First-principles data

* first transition state in the aqueous cleavage of the Si-H bond of SiH(OH)2-H by HF, 3 further explicit waters, etchant at 1 mol/L, associative path; at this point: Si-F forms and 2 H transfers: B3LYP-D4/C-PCM Si–H distance to the leaving group 1.482 Å, imag. freq. (abs. value) 477 1/cm, length of the forming Si–F bond 1.915 Å, angle of the bond being formed to the leaving-group bond 84 °
* first transition state in the aqueous oxidation of the Si-H bond of SiH(SiH3)(OH)-H (a cluster model of silicon) by H2O2, 3 further explicit waters, etchant at 1 mol/L, multistep oxidation; at this point: Si-O forms and H transfer: B3LYP-D4/C-PCM Si–H distance to the leaving group 1.490 Å, imag. freq. (abs. value) 231 1/cm, length of the forming Si–O bond 1.976 Å, angle of the bond being formed to the leaving-group bond 87 °